Q: What does ωB97M-V/SMD//B3LYP-D4 with 12 explicit outer waters give for the aqueous equilibrium [ScF2(H2O)4]⁺ ⇌ [ScF2(OH)(H2O)3] + H⁺ (remark: this method missed its lab check; the method's mean absolute error on like measurements is 1.6 log units)?
A: The acidity constant pK_a at 25 °C is 11.0 and the standard reaction Gibbs energy at 25 °C is 62.8 kJ mol⁻¹.